DFT results

crystal; space group; system; functional; remark; result
hexagonal ZrIrAs(112̄0) surface; P6̄m2, #187; 8.7 Å slab; DFT-PBEsol; -; density of states within about 0.2 eV of the Fermi energy 0.554 states/eV per atom
tetragonal Au₂PdSn; I4̄m2, #119; -; DFT-r2SCAN; -; "density of states within about 0.2 eV of the Fermi energy 0.414 states/eV per atom; mean Fermi speed 7.819 10⁵ m/s"
tetragonal Rh₃Pt(100) surface; I4/mmm, #139; 5.7 Å slab; HISS; -; density of states within about 0.2 eV of the Fermi energy 0.772 states/eV per atom
monoclinic Ag₃Al₇(110) surface; C2/m, #12; 11.5 Å slab; DFT-r2SCAN; -; density of states within about 0.2 eV of the Fermi energy 0.352 states/eV per atom
AgInSn; F-43m; (110) surface, 9.3 Å film; DFT-HSE06; -; density of states within about 0.2 eV of the Fermi energy 0.282 states/eV per atom
Zr4CoPt; I422; (100) surface, 13.0 Å film; DFT (LDA); -; density of states within about 0.2 eV of the Fermi energy 1.242 states/eV per atom
Au3SnSb2; I4/mmm; (100) surface, 8.0 Å film; vdW-DF2; doubtful; density of states within about 0.2 eV of the Fermi energy 0.516 states/eV per atom
orthorhombic Sc₅Sb₄Se(100) surface; Immm, #71; 8.1 Å slab; DFT-r2SCAN; -; density of states within about 0.2 eV of the Fermi energy 0.481 states/eV per atom
rhombohedral RhNiCu₂(112̄0) surface; R3̄m, #166; 3.9 Å slab; DFT-r2SCAN; -; "density of states within about 0.2 eV of the Fermi energy 0.822 states/eV per atom; spin polarization P close to the Fermi level -39.28 %; largest local spin magnetic moment μ_spin 0.815 Bohr magnetons"
monoclinic Ta₅Ru(100) surface; C2/m, #12; 19.4 Å slab; OFR2; -; density of states within about 0.2 eV of the Fermi energy 0.852 states/eV per atom
Ca2Au2Al; -; (100) film, about 15 Å thick (on the ordered crystal's own axes); DFT-r2SCAN; -; density of states within about 0.2 eV of the Fermi energy 0.476 states/eV per atom
monoclinic La₂C₂O(010) surface; C2/c, #15; 4.3 Å slab; DFT (LDA); -; density of states within about 0.2 eV of the Fermi energy 0.447 states/eV per atom
ThCr2Si2-type BaRu2As2; I4/mmm; (101) surface, 11.8 Å film; r2SCAN+rVV10; -; density of states within about 0.2 eV of the Fermi energy 0.572 states/eV per atom
V5Al2; C2/m; -; r2SCAN-L; -; density of states within about 0.2 eV of the Fermi energy 1.116 states/eV per atom
tetragonal Hf₃FeRh₂; P4/mmm, #123; -; DFT-PBEsol; -; "density of states within about 0.2 eV of the Fermi energy 0.773 states/eV per atom; spin polarization P close to the Fermi level 11.93 %; largest local spin magnetic moment μ_spin 0.945 Bohr magnetons"
Ti2NbGe6; C222; (001) surface, 13.5 Å film; DFT-HSE06; -; density of states within about 0.2 eV of the Fermi energy 0.482 states/eV per atom
monoclinic Au₆AgIn₃(010) surface; P2₁/m, #11; 4.6 Å slab; DFT-PBEsol; -; density of states within about 0.2 eV of the Fermi energy 0.332 states/eV per atom
monoclinic Ir₇Rh₃(010) surface; C2/m, #12; 3.8 Å slab; DFT-HSE06; -; density of states within about 0.2 eV of the Fermi energy 1.339 states/eV per atom
Co4Pd; R-3m; (10-11) surface, 8.8 Å film; DFT-r2SCAN; -; "density of states within about 0.2 eV of the Fermi energy 0.803 states/eV per atom; spin polarization P close to the Fermi level -68.53 %; largest local spin magnetic moment μ_spin 2.176 Bohr magnetons"
Mg₈La; -; (110) thin film, ~14 Å thick ({100} of the parent cubic lattice), outermost Mg replaced by In; HSE03+SOC; -; density of states within about 0.2 eV of the Fermi energy 0.506 states/eV per atom
hexagonal Cr₃Fe₃GeAs₂; P6̄2m, #189; -; DFT-PBEsol; -; "density of states within about 0.2 eV of the Fermi energy 0.873 states/eV per atom; spin polarization P close to the Fermi level 31.93 %; largest local spin magnetic moment μ_spin 1.928 Bohr magnetons"
Mg₆Ir₂Rh; -; (0001) thin film, thickness: approx. 8 Å, indexing: ordered cell, substitution: Ag for outermost Mg; DFT (LDA); -; density of states within about 0.2 eV of the Fermi energy 0.577 states/eV per atom
tetragonal Rh₂In₂Sn(100) surface; P4/mbm, #127; 7.1 Å slab; DFT-PBEsol; -; density of states within about 0.2 eV of the Fermi energy 0.660 states/eV per atom
orthorhombic NbW₃Mo₂(110) surface; Imma, #74; 6.1 Å slab; HISS; -; density of states within about 0.2 eV of the Fermi energy 0.616 states/eV per atom